rev-vdW-DF2 run on gaseous Mn2(CO)10 in the saturated vapor over solid Mn2(CO)10, crystal of discrete molecules packed in C2/c, 2 f.u. in the primitive cell (remark: this method missed its lab check on differences between like compounds; melting and decomposition are ignored; this method overstates metal-organics' vapor pressures, on average over tenfold; this functional's sublimation energies depend on the pseudopotentials) finished: mole fraction x at the 1 Torr vapor-pressure temperature = 1